DFT results

HSE06 predicts that a silver-on-tin substitution (Ag_Sn) in rutile SnO₂ (P4₂/mnm, tetragonal) (q = 0, S = 1/2, ~C_2h) has a net spin magnetization summed over all Ag sites of 0.34 electrons, a net spin magnetization summed over all O sites of 0.66 electrons and a net spin magnetization summed over all Sn sites of 0.00 electrons.
PBEsol on HSE06 geometries gives a tin-on-zinc substitution neighboring a silver-on-zinc substitution (Sn_Zn–Ag_Zn) in ZnO (defect charge +2, electron spin 1/2, point symmetry ~C1) a net spin magnetization summed over all Ag sites of 0.31 electrons, a net spin magnetization summed over all O sites of 0.59 electrons, a net spin magnetization summed over all Sn sites of 0.00 electrons and a net spin magnetization summed over all Zn sites of 0.10 electrons.